Calculated properties

NiMgK2F6 (#123) / PET-OMat-S+D3(BJ) (machine-learned potential) / excess enthalpy over a mechanical mixture of Pm-3m KNiF3 and Pm-3m KMgF3: -1.333 meV/atom
InScY2N4 (11-20) surface (#166), 8.3 Å film / DFT-LDA / γ_surf: 2.43 J/m^2